orthorhombic CaTiO3 (space group Pnma) (element: O, temperature: 1200, vacancies: 2) was studied in PET-MAD corrected by r2SCAN+U, by classical dynamics, where its log10 of the O tracer diffusion coefficient (or its upper bound) at 1200 K with 2% O vacancies, from MD with a DFT-corrected potential equals -6.41 cm²/s, its log₁₀ σ_O (ionic, 1200 K, 2% of O sites vacant, value or upper limit) equals -0.87 log₁₀ of S/cm and its Arrhenius barrier E_act for O diffusion at a vacancy fraction of 2% on O sites, by MD with a DFT-corrected force field equals 0.49 eV.
Within r2SCAN+D4, CuPtTe (space group P-3m1, No. 164) is found to have a heat of formation of -0.2 eV atom⁻¹.
Within r2SCAN, Cu2NiSr3(010) surface (space group Pnma, No. 62) (no spin) is found to have a surface energy σ of 0.6 J m-2.
BiIMn3O24Se7 (space group P1, No. 1) was studied in r2SCAN, where its volume equals 15 A^3/atom.
The (01-12) surface of Sc2Ta2W3Re2 (space group P-3m1) was studied in r2SCAN+rVV10, where its surface energy σ equals 3.2 J m-2.
Within G0W0 from r2SCAN, HfMoO10V2 (space group Pc, No. 7) is found to have an offset of the lowest direct bandgap above the fundamental bandgap in one-shot GW before excitonic corrections of 0.12 eV.
Cu7O12Sr (space group Im-3, No. 204) was studied in r2SCAN, where its volume equals 10 A^3/atom.
Within r2SCAN's bands and phonons, by Fröhlich's formula, B2HfO6Sr (space group R-3, No. 148) is found to have a Fröhlich α (electron or hole, whichever is larger) with r2SCAN phonons of 5.0.